{"compound": "intermetallic MoAl5", "space_group": "P6_322, No. 182", "system": "after r2SCAN structural relaxation", "method": "HSE06 + Boltzmann transport with a constant mean free path", "remark": "the same calculation in r2SCAN missed its lab check", "effective carrier density derived from the magnitude of the averaged Hall coefficient at 295 K [×10²² cm⁻³]": 2.59, "Hall-effect mobility at 295 K per nm of carrier mean free path [cm²/Vs]": 0.926}
{"compound": "La2InSi2", "space_group": "Pbam", "system": "r2SCAN structure, axes c < a < b", "method": "HSE06 + Boltzmann transport with a constant mean free path", "remark": "the same calculation in r2SCAN missed its lab check; so anisotropic that a polycrystal's value can lie far from the mean", "effective carrier density derived from the magnitude of the averaged Hall coefficient at 295 K [×10²² cm⁻³]": 0.569, "Hall-effect mobility at 295 K per nm of carrier mean free path [cm²/Vs]": 3.35}
{"compound": "yttrium iridium germanide YIrGe2", "space_group": "Immm, No. 71", "system": "relaxed using the r2SCAN functional, a the shortest axis and c the longest", "method": "HSE06 + Boltzmann transport with a constant mean free path", "remark": "the same calculation in r2SCAN missed its lab check; so anisotropic that a polycrystal's value can lie far from the mean", "effective carrier density derived from the magnitude of the averaged Hall coefficient at 295 K [×10²² cm⁻³]": 1.70, "Hall-effect mobility at 295 K per nm of carrier mean free path [cm²/Vs]": 1.40}
{"compound": "intermetallic La4Rh3", "space_group": "I-43d, No. 220", "system": "after r2SCAN structural relaxation", "method": "r2SCAN+SOC + Boltzmann transport with a constant mean free path", "remark": "the same calculation in r2SCAN missed its lab check", "effective carrier density derived from the magnitude of the averaged Hall coefficient at 295 K [×10²² cm⁻³]": 6.26, "Hall-effect mobility at 295 K per nm of carrier mean free path [cm²/Vs]": 0.382}
{"compound": "Ba2Cu3P4", "space_group": "Ibam", "system": "r2SCAN structure, axes c < a < b", "method": "r2SCAN+SOC + Boltzmann transport with a constant mean free path", "remark": "the same calculation in r2SCAN missed its lab check", "effective carrier density derived from the magnitude of the averaged Hall coefficient at 295 K [×10²² cm⁻³]": 0.637, "Hall-effect mobility at 295 K per nm of carrier mean free path [cm²/Vs]": 3.34}
{"compound": "Ti2Ni-type Hf2Co", "system": "after r2SCAN structural relaxation", "method": "r2SCAN + Boltzmann transport with a constant mean free path", "remark": "this method missed its lab check; the bands' parts of the mean Hall coefficient nearly cancel, so unequal scattering could change even its sign", "effective carrier density derived from the magnitude of the averaged Hall coefficient at 295 K [×10²² cm⁻³]": 3.54, "Hall-effect mobility at 295 K per nm of carrier mean free path [cm²/Vs]": 0.688}
{"compound": "Mg2Pb (magnesium plumbide)", "space_group": "Pnma, No. 62", "system": "DFT-r2SCAN optimised structure, b_0 < a_0 < c_0", "method": "HSE06 + Boltzmann transport with a constant mean free path", "remark": "the same calculation in r2SCAN missed its lab check", "effective carrier density derived from the magnitude of the averaged Hall coefficient at 295 K [×10²² cm⁻³]": 1.39, "Hall-effect mobility at 295 K per nm of carrier mean free path [cm²/Vs]": 1.59}
{"compound": "Pd5AgP", "space_group": "P4/mmm", "system": "r2SCAN structure", "method": "r2SCAN+SOC + Boltzmann transport with a constant mean free path", "remark": "the same calculation in r2SCAN missed its lab check", "effective carrier density derived from the magnitude of the averaged Hall coefficient at 295 K [×10²² cm⁻³]": 3.48, "Hall-effect mobility at 295 K per nm of carrier mean free path [cm²/Vs]": 1.36}
{"compound": "ruthenium silicide Ru2Si", "space_group": "Pnma, No. 62", "system": "DFT-r2SCAN optimised structure, b_0 < a_0 < c_0", "method": "r2SCAN+SOC + Boltzmann transport with a constant mean free path", "remark": "the same calculation in r2SCAN missed its lab check", "effective carrier density derived from the magnitude of the averaged Hall coefficient at 295 K [×10²² cm⁻³]": 6.27, "Hall-effect mobility at 295 K per nm of carrier mean free path [cm²/Vs]": 0.757}
{"compound": "orthorhombic SrNbO3", "system": "DFT-r2SCAN optimised structure, a_0 < c_0 < b_0", "method": "r2SCAN+SOC + Boltzmann transport with a constant mean free path", "remark": "the same calculation in r2SCAN missed its lab check", "effective carrier density derived from the magnitude of the averaged Hall coefficient at 295 K [×10²² cm⁻³]": 2.00, "Hall-effect mobility at 295 K per nm of carrier mean free path [cm²/Vs]": 2.09}
{"compound": "intermetallic LuPdGa2", "space_group": "Cmcm, No. 63", "system": "DFT-r2SCAN optimised structure, a_0 < c_0 < b_0", "method": "LAK + Boltzmann transport with a constant mean free path", "remark": "the same calculation in r2SCAN missed its lab check", "effective carrier density derived from the magnitude of the averaged Hall coefficient at 295 K [×10²² cm⁻³]": 1.58, "Hall-effect mobility at 295 K per nm of carrier mean free path [cm²/Vs]": 2.60}
{"compound": "intermetallic Zr2Be17", "space_group": "R-3m, No. 166", "system": "after r2SCAN structural relaxation", "method": "LAK + Boltzmann transport with a constant mean free path", "remark": "the same calculation in r2SCAN missed its lab check", "effective carrier density derived from the magnitude of the averaged Hall coefficient at 295 K [×10²² cm⁻³]": 4.65, "Hall-effect mobility at 295 K per nm of carrier mean free path [cm²/Vs]": 0.732}
{"compound": "D019 MoIr3", "system": "after r2SCAN structural relaxation", "method": "HSE06 + Boltzmann transport with a constant mean free path", "remark": "the same calculation in r2SCAN missed its lab check", "effective carrier density derived from the magnitude of the averaged Hall coefficient at 295 K [×10²² cm⁻³]": 16.7, "Hall-effect mobility at 295 K per nm of carrier mean free path [cm²/Vs]": 0.391}
{"compound": "palladium boride Pd3B", "space_group": "Pnma, No. 62", "system": "relaxed using the r2SCAN functional, c the shortest axis and b the longest", "method": "PBEsol + Boltzmann transport with a constant mean free path", "remark": "the same calculation in r2SCAN missed its lab check", "effective carrier density derived from the magnitude of the averaged Hall coefficient at 295 K [×10²² cm⁻³]": 5.39, "Hall-effect mobility at 295 K per nm of carrier mean free path [cm²/Vs]": 0.879}
{"compound": "calcium nickel germanide Ca2Ni3Ge2", "space_group": "Pmma, No. 51", "system": "r2SCAN-relaxed structure, b < c < a", "method": "LAK + Boltzmann transport with a constant mean free path", "remark": "the same calculation in r2SCAN missed its lab check; so anisotropic that a polycrystal's value can lie far from the mean", "effective carrier density derived from the magnitude of the averaged Hall coefficient at 295 K [×10²² cm⁻³]": 3.41, "Hall-effect mobility at 295 K per nm of carrier mean free path [cm²/Vs]": 0.894}
{"compound": "Ta2Be", "space_group": "I4/mcm", "system": "r2SCAN structure", "method": "PBEsol + Boltzmann transport with a constant mean free path", "remark": "the same calculation in r2SCAN missed its lab check", "effective carrier density derived from the magnitude of the averaged Hall coefficient at 295 K [×10²² cm⁻³]": 2.51, "Hall-effect mobility at 295 K per nm of carrier mean free path [cm²/Vs]": 2.26}
{"compound": "BaCu2P4", "space_group": "Fddd", "system": "r2SCAN structure, axes a < b < c", "method": "r2SCAN+SOC + Boltzmann transport with a constant mean free path", "remark": "the same calculation in r2SCAN missed its lab check", "effective carrier density derived from the magnitude of the averaged Hall coefficient at 295 K [×10²² cm⁻³]": 4.00, "Hall-effect mobility at 295 K per nm of carrier mean free path [cm²/Vs]": 0.160}
{"compound": "intermetallic Sr2Au6Ga3", "space_group": "R-3c, No. 167", "system": "after r2SCAN structural relaxation", "method": "r2SCAN+SOC + Boltzmann transport with a constant mean free path", "remark": "the same calculation in r2SCAN missed its lab check", "effective carrier density derived from the magnitude of the averaged Hall coefficient at 295 K [×10²² cm⁻³]": 0.686, "Hall-effect mobility at 295 K per nm of carrier mean free path [cm²/Vs]": 3.08}
{"compound": "LuAuAl", "space_group": "P-62m", "system": "r2SCAN structure", "method": "r2SCAN+SOC + Boltzmann transport with a constant mean free path", "remark": "the same calculation in r2SCAN missed its lab check; so anisotropic that a polycrystal's value can lie far from the mean", "effective carrier density derived from the magnitude of the averaged Hall coefficient at 295 K [×10²² cm⁻³]": 1.43, "Hall-effect mobility at 295 K per nm of carrier mean free path [cm²/Vs]": 2.37}
{"compound": "LaPt2B", "space_group": "P6222", "system": "r2SCAN structure", "method": "PBEsol + Boltzmann transport with a constant mean free path", "remark": "the same calculation in r2SCAN missed its lab check", "effective carrier density derived from the magnitude of the averaged Hall coefficient at 295 K [×10²² cm⁻³]": 0.975, "Hall-effect mobility at 295 K per nm of carrier mean free path [cm²/Vs]": 2.19}
{"compound": "palladium tin silicide Pd5SnSi", "space_group": "P4/mmm, No. 123", "system": "after r2SCAN structural relaxation", "method": "HSE06 + Boltzmann transport with a constant mean free path", "remark": "the same calculation in r2SCAN missed its lab check", "effective carrier density derived from the magnitude of the averaged Hall coefficient at 295 K [×10²² cm⁻³]": 1.53, "Hall-effect mobility at 295 K per nm of carrier mean free path [cm²/Vs]": 1.43}
{"compound": "Sr3Al2Ge2", "space_group": "Immm", "system": "r2SCAN structure, axes a < b < c", "method": "r2SCAN+SOC + Boltzmann transport with a constant mean free path", "remark": "the same calculation in r2SCAN missed its lab check; so anisotropic that a polycrystal's value can lie far from the mean", "effective carrier density derived from the magnitude of the averaged Hall coefficient at 295 K [×10²² cm⁻³]": 2.96, "Hall-effect mobility at 295 K per nm of carrier mean free path [cm²/Vs]": 0.476}
{"compound": "La3Cu4P4O2", "space_group": "I4/mmm, No. 139", "system": "after r2SCAN structural relaxation", "method": "r2SCAN + Boltzmann transport with a constant mean free path", "remark": "this method missed its lab check; may not be converged; so anisotropic that a polycrystal's value can lie far from the mean", "effective carrier density derived from the magnitude of the averaged Hall coefficient at 295 K [×10²² cm⁻³]": 0.585, "Hall-effect mobility at 295 K per nm of carrier mean free path [cm²/Vs]": 3.20}
{"compound": "intermetallic Zr3Hg", "space_group": "Pm-3n, No. 223", "system": "after r2SCAN structural relaxation", "method": "PBEsol + Boltzmann transport with a constant mean free path", "remark": "the same calculation in r2SCAN missed its lab check", "effective carrier density derived from the magnitude of the averaged Hall coefficient at 295 K [×10²² cm⁻³]": 1.16, "Hall-effect mobility at 295 K per nm of carrier mean free path [cm²/Vs]": 3.39}
{"compound": "C11b Zr2Pd", "system": "after r2SCAN structural relaxation", "method": "HSE06 + Boltzmann transport with a constant mean free path", "remark": "the same calculation in r2SCAN missed its lab check", "effective carrier density derived from the magnitude of the averaged Hall coefficient at 295 K [×10²² cm⁻³]": 3.98, "Hall-effect mobility at 295 K per nm of carrier mean free path [cm²/Vs]": 1.24}
{"compound": "L12 LuPt3", "system": "after r2SCAN structural relaxation", "method": "r2SCAN+SOC + Boltzmann transport with a constant mean free path", "remark": "the same calculation in r2SCAN missed its lab check", "effective carrier density derived from the magnitude of the averaged Hall coefficient at 295 K [×10²² cm⁻³]": 2.28, "Hall-effect mobility at 295 K per nm of carrier mean free path [cm²/Vs]": 2.45}
{"compound": "barium iridium silicide BaIr2Si2", "space_group": "P2_1/c, No. 14", "system": "r2SCAN-relaxed structure, b < c < a", "method": "HSE06 + Boltzmann transport with a constant mean free path", "remark": "the same calculation in r2SCAN missed its lab check; so anisotropic that a polycrystal's value can lie far from the mean", "effective carrier density derived from the magnitude of the averaged Hall coefficient at 295 K [×10²² cm⁻³]": 1.69, "Hall-effect mobility at 295 K per nm of carrier mean free path [cm²/Vs]": 0.999}
{"compound": "intermetallic SrAg2", "space_group": "Imma, No. 74", "system": "relaxed using the r2SCAN functional, a the shortest axis and c the longest", "method": "PBEsol + Boltzmann transport with a constant mean free path", "remark": "the same calculation in r2SCAN missed its lab check", "effective carrier density derived from the magnitude of the averaged Hall coefficient at 295 K [×10²² cm⁻³]": 1.80, "Hall-effect mobility at 295 K per nm of carrier mean free path [cm²/Vs]": 1.90}
{"compound": "LiRh3", "space_group": "Imm2", "system": "r2SCAN structure, axes a < c < b", "method": "r2SCAN + Boltzmann transport with a constant mean free path", "remark": "this method missed its lab check; so anisotropic that a polycrystal's value can lie far from the mean", "effective carrier density derived from the magnitude of the averaged Hall coefficient at 295 K [×10²² cm⁻³]": 6.89, "Hall-effect mobility at 295 K per nm of carrier mean free path [cm²/Vs]": 1.39}
{"compound": "intermetallic Ru3Sn7", "space_group": "Im-3m, No. 229", "system": "after r2SCAN structural relaxation", "method": "r2SCAN+SOC + Boltzmann transport with a constant mean free path", "remark": "the same calculation in r2SCAN missed its lab check", "effective carrier density derived from the magnitude of the averaged Hall coefficient at 295 K [×10²² cm⁻³]": 0.575, "Hall-effect mobility at 295 K per nm of carrier mean free path [cm²/Vs]": 3.89}
{"compound": "Heusler ScNi2Sn", "space_group": "Fm-3m, No. 225", "system": "after r2SCAN structural relaxation", "method": "PBEsol + Boltzmann transport with a constant mean free path", "remark": "the same calculation in r2SCAN missed its lab check", "effective carrier density derived from the magnitude of the averaged Hall coefficient at 295 K [×10²² cm⁻³]": 5.19, "Hall-effect mobility at 295 K per nm of carrier mean free path [cm²/Vs]": 0.974}
{"compound": "palladium arsenide Pd5As", "space_group": "C2/m, No. 12", "system": "relaxed using the r2SCAN functional, a the shortest axis and c the longest", "method": "PBEsol + Boltzmann transport with a constant mean free path", "remark": "the same calculation in r2SCAN missed its lab check", "effective carrier density derived from the magnitude of the averaged Hall coefficient at 295 K [×10²² cm⁻³]": 7.37, "Hall-effect mobility at 295 K per nm of carrier mean free path [cm²/Vs]": 0.537}